Computed values

Al₃O₃N (Ima2, no. 46) by r²SCAN -> bulk modulus B_0 232 GPa
rutile (titanium dioxide) by r²SCAN -> bulk modulus B_0 235 GPa [experimental value: bulk modulus = 215.5 GPa (rutile, adiabatic, ultrasonic)]
sodium orthothiosilicate (P4̄3m, no. 215) by GGA-PBE -> bulk modulus B_0 23 GPa
V₂PtN (P6₃/mmc, no. 194) by r²SCAN -> bulk modulus B_0 234 GPa
InGeTe3 (R-3) by r2SCAN+rVV10 -> bulk modulus B_0 27 GPa
CaAg₂ (P6/mmm, no. 191) by r²SCAN -> bulk modulus B_0 49 GPa
KPt2ScS6 (C2/m) by r²SCAN -> bulk modulus B_0 29 GPa
ZrCuB (Pmmm, no. 47) by r²SCAN -> bulk modulus B_0 174 GPa
V₂CO (R3̄m, no. 166) by r²SCAN -> bulk modulus B_0 246 GPa
Re₂MnNiSi₂ (Cmcm, no. 63), no spin by r²SCAN -> bulk modulus B_0 307 GPa
Ce₂N₂Se (P3̄m1, no. 164) by r²SCAN -> bulk modulus B_0 113 GPa
HgZnGeSe₄ (I4̄, no. 82) by r2SCAN+rVV10 -> bulk modulus B_0 43 GPa
EuZrNbB₆ (P6mm, no. 183) by r²SCAN -> bulk modulus B_0 209 GPa
elpasolite Cs₂NaBiF₆ by r²SCAN -> bulk modulus B_0 37 GPa
MoCo₂Be₂₀ (Fd3̄m, no. 227) by r²SCAN -> bulk modulus B_0 150 GPa
LuZnGe (P6₃/mmc, no. 194) by r²SCAN -> bulk modulus B_0 89 GPa
VMnBe₄ (P3̄m1, no. 164) by r²SCAN -> bulk modulus B_0 124 GPa
MnPdAs (Pnma, no. 62) by r²SCAN -> bulk modulus B_0 116 GPa
SrBi₂O₄ (I4/mmm, no. 139) by r2SCAN+rVV10 -> bulk modulus B_0 51 GPa
Ti₂MoN₃ (P6̄2m, no. 189) by r²SCAN -> bulk modulus B_0 311 GPa
Nb₃Ga₂ (P4/mbm, no. 127) by GGA-PBE -> bulk modulus B_0 167 GPa
Tl₂HgF₄ (Cmmm, no. 65) by r2SCAN+rVV10 -> bulk modulus B_0 33 GPa
rutile-type PdF2 (P42/mnm) by r²SCAN -> bulk modulus B_0 99 GPa
SrCa₂SbN (P4/mmm, no. 123) by r²SCAN -> bulk modulus B_0 58 GPa